Lu2TiO5 (space group Cmcm), (001) surface, 15.4 Å film by HSE06 hybrid DFT => E<sub>vac</sub> − E<sub>VBM</sub> 5.33 eV